Computed values

Crystal & System & Method & Remark & Thermodynamically stable charge state over the entire 4H-SiC band gap [e] \\
\hline
C on Si's site near the interface of nitrided SiO2 on the polar faces of 4H-SiC & 6.4 Å into the 4H-SiC from interface 2, the C face, (000-1), of 4H-SiC against nitrided SiO2, at a site bonded to 4 C & HSE06 & one site in one model; shallow levels aren't counted & 0.00 \\